DFT results

1. K2Pd3S4 (Fddd): r²SCAN C44 8.8 GPa, C55 9.9 GPa, C66 10.0 GPa
2. triclinic Ga₂O(PO₄) (P1̄, no. 2): r²SCAN C24 22.9 GPa, C25 2.4 GPa, C26 49.6 GPa, C34 34.9 GPa, C35 15.8 GPa, C36 22.4 GPa
3. olshanskyite (Ca₂[B₃O₃(OH)₆](OH)·3H₂O): r²SCAN C44 25.6 GPa, C55 28.4 GPa, C66 26.9 GPa, C14 -3.0 GPa, C15 -9.1 GPa, C16 -3.3 GPa
4. trigonal Nd₂O₂(CN₂) (P3̄m1, no. 164): r²SCAN C11 175 GPa, C12 84.7 GPa, C13 82.2 GPa, C33 203 GPa, C44 7.1 GPa, C14 -2.5 GPa
5. monoclinic CuMgGe₂O₆ (C2/c, no. 15): r²SCAN (remark: elastically unstable) C44 69.4 GPa, C55 71.4 GPa, C66 6.9 GPa, C15 28.9 GPa, C25 25.5 GPa, C35 11.2 GPa
6. monoclinic Zr₂MnSi₂ (C2/m, no. 12): r²SCAN C44 116 GPa, C55 94.5 GPa, C66 111 GPa, C15 0.1 GPa, C25 -1.7 GPa, C35 4.8 GPa
7. monoclinic Ca₂CdO₂Cl₂ (C2/m, no. 12): r²SCAN C44 32.2 GPa, C55 19.0 GPa, C66 16.0 GPa, C15 -14.9 GPa, C25 0.3 GPa, C35 -3.3 GPa
8. Ta3S4 (C2/m): r²SCAN C44 84.1 GPa, C55 87.3 GPa, C66 77.2 GPa, C15 -9.7 GPa, C25 27.2 GPa, C35 25.6 GPa
9. UWC2 (Pnma): r²SCAN C44 152 GPa, C55 184 GPa, C66 150 GPa
10. monoclinic La₄N₂Te₂Se (C2/m, no. 12): r2SCAN+rVV10 C44 17.0 GPa, C55 20.8 GPa, C66 40.4 GPa, C15 -0.9 GPa, C25 -5.7 GPa, C35 4.8 GPa
11. tetragonal Zr₂TiNi₄Sb₄ (I4̄2m, no. 121): r²SCAN C11 219 GPa, C12 70.1 GPa, C13 68.5 GPa, C33 220 GPa, C44 62.6 GPa, C66 69.4 GPa
12. hexagonal Sr₃CoN₃ (P6₃/m, no. 176): r²SCAN C11 102 GPa, C12 26.7 GPa, C13 42.6 GPa, C33 148 GPa, C44 33.9 GPa
13. orthorhombic Fe₆NiPt₅ (Immm, no. 71): r²SCAN C44 100 GPa, C55 138 GPa, C66 103 GPa
14. orthorhombic FePd₆Al (Cmmm, no. 65): r²SCAN C11 218 GPa, C12 158 GPa, C13 152 GPa, C22 230 GPa, C23 150 GPa, C33 212 GPa
15. cubic Ag₂Ni₂F₇ (Fd3̄m, no. 227): r2SCAN+U C11 142 GPa, C12 84.3 GPa, C44 32.1 GPa
16. CsVP2O7 (P21/c): r2SCAN+U C11 101 GPa, C12 41.2 GPa, C13 34.9 GPa, C22 115 GPa, C23 27.5 GPa, C33 150 GPa
17. orthorhombic Sc₂TaRu₃ (Cmmm, no. 65): r²SCAN C11 309 GPa, C12 148 GPa, C13 99.5 GPa, C22 309 GPa, C23 108 GPa, C33 379 GPa
18. orthorhombic La₂Rh₂Ga (Cmce, no. 64): r²SCAN C44 9.1 GPa, C55 13.1 GPa, C66 6.1 GPa
19. double perovskite Ba₂ScSbO₆: r²SCAN C11 281 GPa, C12 90.7 GPa, C44 105 GPa
20. monoclinic MgMnMo₂N₄ (P2/c, no. 13): r²SCAN C44 187 GPa, C55 95.7 GPa, C66 89.6 GPa, C15 -0.2 GPa, C25 -3.9 GPa, C35 2.5 GPa
21. monoclinic CuZn₂AsO₆ (C2/c, no. 15): r²SCAN C44 83.6 GPa, C55 39.9 GPa, C66 23.4 GPa, C15 5.5 GPa, C25 22.0 GPa, C35 -6.4 GPa
22. monoclinic KEuGeS₄ (P2₁, no. 4): r2SCAN+rVV10 C46 0.1 GPa
23. Hf2TiNi4As4 (Pm): r²SCAN C46 3.4 GPa
24. trigonal Rb₃NaBe₂H₈ (P3̄m1, no. 164): r²SCAN C11 45.0 GPa, C12 13.9 GPa, C13 7.9 GPa, C33 41.2 GPa, C44 12.1 GPa, C14 -2.9 GPa
25. triclinic Zr₆IrN (P1̄, no. 2): r²SCAN C24 -14.0 GPa, C25 11.6 GPa, C26 -1.0 GPa, C34 4.5 GPa, C35 11.7 GPa, C36 3.1 GPa
26. orthorhombic La₂TeO₆ (P2₁2₁2₁, no. 19): r²SCAN C44 40.2 GPa, C55 51.0 GPa, C66 60.4 GPa
27. monoclinic Na₂CeSb₂Se₆ (C2/m, no. 12): r2SCAN+rVV10 C44 17.1 GPa, C55 16.2 GPa, C66 23.1 GPa, C15 -5.2 GPa, C25 7.4 GPa, C35 1.6 GPa
28. Ca2AgCuF8 (P-1): r²SCAN C44 36.9 GPa, C55 42.2 GPa, C66 32.0 GPa, C14 -1.5 GPa, C15 -2.5 GPa, C16 -1.4 GPa
29. tetragonal Ca₃ScPt₄ (P4/mmm, no. 123): r²SCAN C11 112 GPa, C12 82.4 GPa, C13 70.3 GPa, C33 125 GPa, C44 40.1 GPa, C66 41.4 GPa
30. rhombohedral La₆RuRh₂Pd (R3, no. 146): r²SCAN C15 2.4 GPa
31. monoclinic Ba₃Cu₄As₄ (C2/m, no. 12): r²SCAN C44 34.6 GPa, C55 28.3 GPa, C66 43.5 GPa, C15 -9.8 GPa, C25 -3.0 GPa, C35 -11.8 GPa
32. SrYAgS3 (P21/m): r²SCAN C46 2.9 GPa